Calculated properties

Compound	Symmetry	Theory	Heat of formation [eV atom⁻¹]
Ti8Ge15RuO48	P1	DFT-HSE06	-2.1